- YRuGa [Pnma, no. 62]: r²SCAN Y 4d orbital occupancy per atom 2.0, occupied Y 4d band centre relative to EF -2.28 eV, Ru 4d orbital occupancy per atom 7.5, occupied Ru 4d band centre relative to EF -1.87 eV, Ga 4s orbital occupancy per atom 1.1, occupied Ga 4s band centre relative to EF -6.84 eV
- La3Rh2Sn4 [C2/m]: r²SCAN La 5d orbital occupancy per atom 2.1, occupied La 5d band centre relative to EF -2.08 eV, La 4f orbital occupancy per atom 0.2, occupied La 4f band centre relative to EF -1.53 eV, Rh 4d orbital occupancy per atom 8.4, occupied Rh 4d band centre relative to EF -2.36 eV
- Sc2CoRh [P4/mmm]: r²SCAN Sc 3d orbital occupancy per atom 1.9, occupied Sc 3d band centre relative to EF -2.07 eV, Co 3d orbital occupancy per atom 7.9, occupied Co 3d band centre relative to EF -1.73 eV, Rh 4d orbital occupancy per atom 8.4, occupied Rh 4d band centre relative to EF -2.78 eV
- Sr₂Pd₆SnB [R3̄m, no. 166]: r²SCAN Pd 4d orbital occupancy per atom 9.4, occupied Pd 4d band centre relative to EF -3.00 eV, Sn 5s orbital occupancy per atom 1.4, occupied Sn 5s band centre relative to EF -8.01 eV, Sn 5p orbital occupancy per atom 3.1, occupied Sn 5p band centre relative to EF -2.89 eV
- La2AlGe3 [Pmm2]: r²SCAN La 5d orbital occupancy per atom 2.2, occupied La 5d band centre relative to EF -2.31 eV, La 4f orbital occupancy per atom 0.2, occupied La 4f band centre relative to EF -1.56 eV, Al 3p orbital occupancy per atom 2.0, occupied Al 3p band centre relative to EF -3.43 eV
- ZrWMoO8 [R3]: r²SCAN O 2p orbital occupancy per atom 4.8, normalized first moment of the occupied O 2p projected density of states about the VBM -2.14 eV
- Ca₂RhO₄ [Pbam, no. 55]: r²SCAN Rh 4d orbital occupancy per atom 7.0, occupied Rh 4d band centre relative to EF -3.23 eV, O 2p orbital occupancy per atom 5.1, occupied O 2p band centre relative to EF -3.27 eV
- Mn₂FeMoO₆ [P1, no. 1]: r2SCAN+U O 2p orbital occupancy per atom 5.1, normalized first moment of the occupied O 2p projected density of states about the VBM -4.21 eV
- NbFeSi [P2₁/m, no. 11]: r²SCAN Nb 4d orbital occupancy per atom 4.5, occupied Nb 4d band centre relative to EF -2.83 eV, Fe 3d orbital occupancy per atom 6.8, occupied Fe 3d band centre relative to EF -2.76 eV, Si 3p orbital occupancy per atom 3.0, occupied Si 3p band centre relative to EF -4.02 eV
- La₃Rh₄In₂ [C2/m, no. 12]: r²SCAN In 5s orbital occupancy per atom 1.1, occupied In 5s band centre relative to EF -6.15 eV, In 5p orbital occupancy per atom 1.9, occupied In 5p band centre relative to EF -2.55 eV
- La₂IrGa₃ [Fmmm, no. 69]: r²SCAN La 5d orbital occupancy per atom 2.0, occupied La 5d band centre relative to EF -2.26 eV, La 4f orbital occupancy per atom 0.2, occupied La 4f band centre relative to EF -1.46 eV, Ir 5d orbital occupancy per atom 8.0, occupied Ir 5d band centre relative to EF -2.37 eV
- La₂RuIr₃Si₄ [P4̄m2, no. 115]: r²SCAN Ir 5d orbital occupancy per atom 8.1, occupied Ir 5d band centre relative to EF -3.20 eV, Si 3p orbital occupancy per atom 2.7, occupied Si 3p band centre relative to EF -3.89 eV